Crystal & Symmetry & System & Method & Electron affinity (EA) [eV] \\
\hline
K2HgCl4·H2O & #55 & (001) slab, terminated by K2Cl2 over 2 H, from the bulk band edges & DFT-r2SCAN & 2.76 \\
K2PbO2 & #2 & (001) slab, terminated by K over Pb, from the bulk band edges & DFT-HSE06 & 0.58 \\
BaIrF6 & #148 & (14-50) slab, terminated by F (out of BaIrF2) over half a layer of F, half a layer of F, BaIrF (out of BaIrF2) and 2 F, from the bulk band edges & DFT-r2SCAN & 6.23 \\
CuC2N3 & #63 & (010) slab, terminated by N over 2 C, from the bulk band edges & DFT-HSE06 & 3.37 \\
K2Na(CO3)(HCO3)·2H2O & #62 & (011) slab, terminated by OH over H, from the bulk band edges & r2SCAN+rVV10 & 0.02 \\
Fe(TeO3)F & #14 & (010) slab, terminated by F (out of O2F) over half a layer of Fe, Te, O, O2F, 2 O (out of O2F) and O, from the bulk band edges & DFT-HSE06 & 4.78 \\
rutile-like CoC4N6 & - & (100) slab, terminated by N (out of 3 N) over half a layer of C, 2 N (out of 3 N) and Co, from the bulk band edges & DFT-HSE06 & 3.76 \\
Ag2Al2Te3Se & #5 & (20-1) slab, terminated by Te over Al, from the bulk band edges & DFT-HSE06 & 3.77 \\
Ge2SiO6 & #15 & (110) slab, terminated by O over Ge, from the bulk band edges & DFT-HSE06 & 3.21 \\
MgIn2TiO6 & R3 & (11-20) surface, ending in O over O and O, from the bulk band edges & DFT-HSE06 & 3.42 \\
YSnF7 & P21 & (100) surface, ending in F over F and F, from the bulk band edges & DFT-r2SCAN & 4.78 \\
tavorite V(PO4)F & - & (111) slab, terminated by O (out of OF) over PO, from the bulk band edges & DFT-HSE06 & 5.83 \\